Simulation summary

1. amorphous SiO2 surface with an OH density of 4.1 nm⁻², H2 adsorbed on a full inhibitor layer of ethanol (bound by EtOH + OH* → C2H5O* + H2O; 3.4 per nm²), surface cell area 1.45 nm²: transition-state theory on optB88-vdW//r2SCAN+rVV10 (remark: r2SCAN+rVV10 missed its lab check on layers' densities and losses; one patch of a glass that a learned potential made; the slab has a lower form) Arrhenius parameter E_a of molecular desorption at 250 °C 0.08 eV, lg(k_des/s⁻¹), molecular desorption, T = 150 °C 11.3, lg(k_des/s⁻¹), molecular desorption, T = 250 °C 11.5, lg(k_des/s⁻¹), molecular desorption, T = 350 °C 11.6, lg(k_des/s⁻¹), molecular desorption, T = 450 °C 11.7